DFT results

bare Pt(111), surface Pt atom (bonded to 9 Pt, and to C of the adsorbate; 0.2 Å above the adsorbate-free surface's top heavy atom; one of 2 alike) beside reacted InMe3 (split into CH3In (on Pt) and 2 × CH3 (on Pt)), coverage 0.94 per nm² by r2SCAN ΔSCF on r2SCAN+rVV10 geometries (remark: its lab check passed, but had no case like this; other products may be lower) -> Pt 4f7/2 core-level binding energy relative to E_F (calibrated against one experimental peak) 71.54 eV, ΔBE(Pt 4f7/2) vs. the substrate peak 0.48 eV, initial-state contribution to the substrate-referenced platinum 4f7/2 binding-energy shift 0.02 eV, final-state relaxation term in BE(Pt 4f7/2) − BE(substrate Pt 4f7/2) 0.46 eV